Calculations on a surface Al atom (bonded to 4 O, and to O of the adsorbate; 1.6 Å below the adsorbate-free surface's top heavy atom) beside intact adsorbed acetic acid on hydroxyl-terminated alpha-Al₂O₃(0001) with 5.1 terminal and 5.1 bridging OH groups per square nanometer (coverage 0.73 per nm²) with r2SCAN+rVV10 (remark: a bond of the surface opens) yield a shortest bond length Al-O of 1.74 Å, a longest bond length Al-O of 1.96 Å and a bond length Al-O (to the adsorbate) of 1.92 Å.